Calculated properties

crystal	symmetry	system	method	remark	result
CoSi2	Fm-3m	fluorite-type structure, in biaxial tension in (100), equal strains in the plane, free along its normal	r2SCAN	-	minimum acoustic tensor eigenvalue ρv² under 12% biaxial strain 14.1 GPa
the asymmetric 45.0° grain boundary (4 -4 1)/(-1 -14 10) (Σ99) in bcc Mo	-	-	PBEsol + Landauer transport	the same calculation in r2SCAN missed its lab check	AR 0.894 fΩ m²; average electron reflection coefficient, incident from the (4 4̄ 1) grain 52.0 %; average electron reflection coefficient, incident from the (1̄ 1̄4 10) grain 52.4 %; Landauer G/A 0.5843 ×10¹⁵ S/m²